First-principles data

orthorhombic MoTa5 (Cmmm, No. 65) was studied in r²SCAN, where its mean atomic volume equals 17.6 A^3/atom. α-O7V2Zn2 (+0.75% shear strain between [010] and [100]) was studied in r²SCAN, where its E_strain equals 0.057 meV/atom and its τ equals 0.189 GPa. Within r2SCAN+D3(BJ), wurtzite-derived Mg2N3P (+1% uniaxial strain along [001], other dimensions held) (remark: without LO-TO splitting) is found to have a highest Γ-point phonon frequency of 1008 cm^-1. cubic AgAuCuZn (F-43m, No. 216) was studied in GGA-PBEsol, where its resistivity ρ at 300 K equals 5.8 uOhm cm. tetragonal BaPbO3 (I4/mcm) (-2% biaxial strain in the (100) plane) was studied in r²SCAN, where its calculated minimum vertical band gap equals 0.158 eV. trigonal Al2Ca2Se5 (P-3m1, No. 164) (+1.5% biaxial strain in the (0001) plane) was studied in HSE06+D3, where its strain along the (0001) plane normal equals -1.157 %. Within HSE, SbRh3 (Pm-3m) (+1.2% biaxial strain in the (001) plane) is found to have a mean atomic volume of 15.1 A^3/atom. Within LDA, Ti2Ge (P4/nmm) is found to have a mean atomic volume of 15.3 A^3/atom. K2Pd3Te4 (Fmmm) was studied in r²SCAN, where its effective mass of electrons equals 0.43 m₀. triclinic S5SnTeTi2 (P1, No. 1) was studied in HISS+SOC, where its calculated VBM–CBM gap equals 0.70 eV. NTi (+0.5% biaxial strain in the (001) plane) was studied in r²SCAN, where its phonon contribution to the basal-plane electrical resistivity at room temperature equals 17.99 uOhm cm, its ρ_c (phonon-limited, 300 K) equals 16.39 uOhm cm, its dimensionless electron–phonon coupling λ_el-ph equals 0.777 and its electronic mean free path at room temperature equals 3.604 nm. Experiment gives unstrained NTi (face-centred cubic, Fm-3m) a resistivity of 25 μΩ cm (298 K) and a resistivity of 21.7 μΩ cm. IrCd2 (Fm-3m) was studied in LDA, where its B_0 equals 127 GPa.